Calculated properties

Formula, System, Functional, Remark, "Ga 2p3/2 binding energy (referenced to the vacuum level of the adsorbate-free surface, calibrated to one measured line) [eV]"
bare (010) face of beta-Ga2O3, "surface Ga atom (bonded to 3 O, and to O of the adsorbate; level with the adsorbate-free surface's top heavy atom) beside the adsorbed product of the step H2O → OH* + H* (H2O dissociates at a bond to H), at a coverage of 0.73/nm²", HSE06 ΔSCF on r2SCAN+rVV10 geometries, "its lab check passed, but had no case like this; the surface is metastable, as it has a lower form; its calibration, in a metal, may not carry over; the product may have lower forms", 1123.40